At the r2SCAN+rVV10 with HSE06 band edges level, Co2MnGe(100) on top of LaSF(001) (remark: this method failed a lab check: a barrier's change between two metals on one substrate) shows a Schottky barrier Φn of -0.08 eV and a Schottky barrier Φp of 2.43 eV.

According to r2SCAN with HSE06 band edges, the Si(110)–Er3Si5 interface, with In segregation (remark: this method failed its lab check; 4f levels left out) has a Schottky barrier Φn of 0.60 eV and a Schottky barrier Φp of 0.52 eV.

At the r2SCAN+rVV10 level, TiO2(110) (P42/mnm) on Ba2ZnSb2(110) shows a work of separation per unit area of 0.85 J m-2, a shortest film–substrate distance of 2.56 Å and an interfacial dipole shift of 2.45 eV.

At the r2SCAN with HSE06 band edges level, the diamond(111)–V3B2 interface (remark: this method failed its lab check) shows a Schottky barrier Φn of 3.86 eV and a Schottky barrier Φp of 1.44 eV.